Simulation summary

Q: What does DFT (r2SCAN) give for Ni₆Ga₄AlIn (I4/mmm, no. 139)?
A: The lattice constant a is 4.126 Å, the unit cell dimension c is 17.55 Å, the crystal density is 8.587 g/cc and the avg. NN distance r$_{NN}$ is 2.491 Å.

Task: estimate the r²SCAN+D3(BJ) result for Ti$_{2}$HfS$_{6}$ (P$\bar{3}$1m, No. 162) (-1.5% equibiaxial strain in (0001)).
Answer: lattice constant a 5.944 Å, unit cell dimension c 5.795 Å, crystal density 4.369 g/cc, avg. NN distance r$_{NN}$ 2.429 Å, shortest S nearest-neighbour distance 2.420 Å and first-shell S bond distance (max.) 2.502 Å